DFT results

We ran SG4 on MgPt6Pd (Fm-3m) and found that its polycrystalline P-wave velocity is 4.433 km/s, its transverse sound velocity v_t of the polycrystalline aggregate is 2.133 km/s and its elastic Debye temperature θ_D is 290.6 K.